Calculated properties

Q: What does r2SCAN give for a freestanding 0.45 nm thick membrane with (112) surface orientation, made of niobium arsenide (NbAs) (I41md) (Nb-terminated upper face, dissimilar lower face, 4 atomic layers, I ∥ [11-1] at 300 K) (remark: not checked against measurements)?
A: The width-normalised ballistic conductance for a chemical potential shift of -0.2 eV is 2.77 G₀/nm, the width-normalised ballistic conductance for a chemical potential shift of -0.1 eV is 0.513 G₀/nm, the width-normalised ballistic conductance for a chemical potential shift of +0.1 eV is 0.454 G₀/nm and the width-normalised ballistic conductance for a chemical potential shift of +0.2 eV is 1.64 G₀/nm.

Task: estimate the RPBE//rev-vdW-DF2 result for the reaction Mo(NH3)Cl3* → Mo(NH3)Cl2* + Cl* on Mo/N-terminated β-Mo2N(001) (remark: this method puts whole depositions too far uphill).
Answer: energy change of the surface reaction, each species adsorbed on its own -0.24 eV

Task: estimate the PBE0-D3(BJ) on r²SCAN+rVV10 geometries result for the reaction Hf-O + CH3OH → Hf-OCH3 + H-O of one molecule with one Hf-O bond in HfO2 in non-crystalline form (one reaction site selected for a low transition state, bond length 2.4 Å, 6 O on the attacked Hf, 4 Hf on the leaving O, angles to that bond at O of 88°, 122° and 132°) (remark: barely checked against measurements; a learned potential made the glass; other bonds change too; probably about 0.2 eV too low, to judge by coupled cluster on molecules; the search is unsure in glasses with a metal; the attacked bond doesn't fully break).
Answer: TS energy (relative to the isolated molecule and bare glass) 0.69 eV and barrier height from the molecule's lowest-energy configuration adjacent to the bond 0.86 eV

Task: estimate the scalar-relativistic MP2 result for the Rb + Sn system (two neutral atoms in free space) (lowest-energy electronic solution found, vs. two non-interacting atoms) (remark: not checked against measurements).
Answer: interaction energy at a separation of 0.9 Å 353.5 eV, interaction energy at a separation of 1 Å 226.9 eV, interaction energy at a separation of 1.1 Å 150.9 eV, interaction energy at a separation of 1.2 Å 103.1 eV, interaction energy at a separation of 1.3 Å 71.45 eV and interaction energy at a separation of 1.4 Å 49.92 eV

Q: What does LAK on r²SCAN geometries give for an In atom (bonded to 5 O; 3.27 Å from the defect) at interstitial H (charge +1; as a hydroxyl; nearest metals Zn at 2.6 Å, In at 2.8 Å, Zn at 2.8 Å, In at 2.9 Å and Ga at 3.0 Å) in amorphous indium gallium zinc oxide with an atomic ratio of In:Ga:Zn = 5:1:3 (remark: such values missed their lab check, which had only other elements; a learned potential made the glass; includes a lasting rearrangement of the glass)?
A: The ¹¹⁵In NQCC (C_Q) is -147 MHz.

Q: What does RPBE//r²SCAN+rVV10 give for the etch step (*Si)SiHF2 → *SiF + SiHF(g) (SiHF leaving) on Si(111) whose top-layer Si atoms each carry one H (surface area of 1.15 nm² per cell) (remark: r2SCAN+rVV10 missed its lab check on barriers; the products lie above the transition state; the saddle covers only part of the step; the saddle may be that of another motion)?
A: The reaction barrier is 2.31 eV and the effective barrier including desorption, defined as the largest rise from any state to a later state is 2.31 eV.

Q: What does r2SCAN give for a Zn atom (bonded to 5 O; 3.90 Å from the defect) at an O vacancy (charge 0; the missing O was bonded to 1 In, 1 Ga and 1 Zn; nearest metals Ga at 1.6 Å, Zn at 1.6 Å, In at 2.0 Å, In at 3.5 Å and Ga at 3.6 Å) in amorphous indium gallium zinc oxide with an atomic ratio of In:Ga:Zn = 2:1:2 (remark: such values missed their lab check; a learned potential made the glass; the sign means little, as η is near 1)?
A: The ⁶⁷Zn C_Q is 5.4 MHz and the EFG asymmetry parameter η is 0.95.

Q: What does RPBE//rev-vdW-DF2 give for the reaction cyclo[C(CH2CH3)CHCH(O)CHCH]* → (EtCp)* + O* on Ru(10-11) (remark: not checked against measurements)?
A: The energy change of the surface reaction, each species adsorbed on its own is -1.14 eV.

Task: estimate the ωB97M-V//ωB97X-D3(BJ) result for the gas-phase dissociation [(AlMe2(OiPr))2]⁺ → AlMe2(OiPr)⁺ + AlMe2(OiPr) (remark: not checked against measurements).
Answer: 0 K dissociation energy 3.44 eV

Task: estimate the r2SCAN result for interstitial H (charge 0; as a hydroxyl; nearest metals Ga at 2.1 Å, Ga at 2.4 Å, Zn at 2.4 Å, Ga at 2.6 Å and Ga at 3.3 Å) in amorphous indium gallium zinc oxide with an atomic ratio of In:Ga:Zn = 1:4:1 (remark: not checked against measurements; a learned potential made the glass; it may ionize in a larger cell; this form is never the stable one in HSE06).
Answer: RMS field spread σB of the whole In, Ga and H EPR hyperfine pattern about its center of gravity 82.9 mT, standard deviation of the complete electron paramagnetic resonance line shape from hyperfine coupling to all indium, gallium and hydrogen nuclei but the single largest contributor 9.6 mT and fractional spin participation ratio in a supercell of approximately 170 atoms 0.033

Task: estimate the RPBE on r²SCAN geometries result for copper at a substitutional site in metallic rhodium (Rh) (Fm-3m) (remark: not checked against measurements).
Answer: solution energy of Cu relative to bulk Cu 0.30 eV

Q: What does a collision-limit estimate on r²SCAN-D4//PBE0-D3(BJ) give for the gas-phase reaction ZnCl(StBu) → ZnCl + StBu (remark: not checked against measurements)?
A: The log10 of an upper bound on the high-pressure rate constant in s⁻¹ at 200 °C is -17.3, the log10 of an upper bound on the high-pressure rate constant in s⁻¹ at 300 °C is -11.1 and the log10 of an upper bound on the high-pressure rate constant in s⁻¹ at 400 °C is -6.7.

Q: What does r²SCAN with semicore states give for a Zn atom (bonded to 4 O at 1.95 to 2.06 Å) (the lower in coupling of 2 such) in amorphous Ga-Zn-O with Ga:Zn = 1:5 (pristine, quenched model 2) (remark: such values missed their lab check; a learned potential made the glass)?
A: The ⁶⁷Zn C_Q is -21.5 MHz.

Task: estimate the scalar-relativistic r²SCAN result for the Pd + Ag system (two neutral atoms in free space) (lowest-energy electronic solution found, vs. two non-interacting atoms) (remark: not checked against measurements).
Answer: interaction energy at a separation of 2.4 Å -1.416 eV

Task: estimate the ωB97M-V/C-PCM//B3LYP-D4 result for OH⁻-mediated Ge–O bond scission in the GeO2 model cluster Ge(OH)3-OGe(OH)3 in water (associative attack at 1 molar etchant, with 3 more water molecules included explicitly) (remark: this method missed its lab check).
Answer: free energy of activation ΔG_act (25 °C, max. rise from reactants or any prior minimum) 40.8 kJ mol⁻¹ and log10 k (Eyring, per bond, k in s⁻¹, 25 °C, 1 M etchant) 5.7

Q: What does a collision-limit estimate on r²SCAN-D4//PBE0-D3(BJ) give for the gas-phase reaction PFCl2 → PCl2 + F (remark: not checked against measurements)?
A: The log10 of an upper bound on the high-pressure rate constant in s⁻¹ at 200 °C is -35.5, the log10 of an upper bound on the high-pressure rate constant in s⁻¹ at 300 °C is -26.3 and the log10 of an upper bound on the high-pressure rate constant in s⁻¹ at 400 °C is -19.9.